First-principles data

Compound	Case	Method	Remark	Result
non-crystalline Al₂O₃ with 7.2 surface OH groups per square nanometer	dicarbonyl(methylcyclopentadienyl)(nitrosyl)molybdenum adsorbed on a full inhibitor layer of acetylacetone (enol) (bound by Hacac + OH* → C5H7O2* + H2O; 3.6 per nm²), less one molecule per cell,, 1.11 nm² supercell	transition-state theory on HSE06-D3(BJ)//r2SCAN+rVV10	not checked against measurements; one patch of a glass that a learned potential made; the slab has a lower form; with estimated vibrations	Arrhenius activation energy of molecular desorption (250 °C) 0.56 eV; log10 of the rate constant of molecular desorption in s⁻¹ (150 °C) 11.2; log10 of the rate constant of molecular desorption in s⁻¹ (250 °C) 12.5
a shorted capacitor of tetragonal (P4mm) PbTiO3 (001) between SrO-ended SrRuO3(001) electrodes	17 cation planes thick, ending in TiO2, cubic perovskite SrRuO3 strained to fit the film, abrupt single-domain model, with Sn in place of all the outermost cations at its top interface, polarized away from the top interface	RPBE on r2SCAN+rVV10 geometries	not checked against measurements; sensitive to spin; carriers spilled into the film in r2SCAN+rVV10, so barriers and fields reflect a pinned band edge, not the interface; sensitive to spin in the reference capacitor; carriers spilled into the film in r2SCAN+rVV10, so barriers and fields reflect a pinned band edge, not the interface in the reference capacitor	shift of the top interface's electron barrier from the stoichiometric interface's -0.15 eV